Simulation summary

| crystal | symmetry | functional | result |
|---|---|---|---|
| Y3Ga2Al7 | Cmmm, No. 65 | r²SCAN | CIE L* 80; CIE 1976 a* coordinate 1; b* coordinate in CIELAB colour space -2; chroma in the CIE L*a*b* colour space 2 |
| Co3Ru | I4/mmm, No. 139 | r²SCAN | reflectivity at 450 nm 58 %; reflectivity at 550 nm 63 %; reflectivity at 633 nm 63 %; reflectivity at 650 nm 63 % |
| Sc3Mg13 | Amm2, No. 38 | r²SCAN | compression modulus 44 GPa |
| Ba3AsP2 | P-62m, No. 189 | r2SCAN+rVV10 | conduction-band effective mass 0.41 mₑ |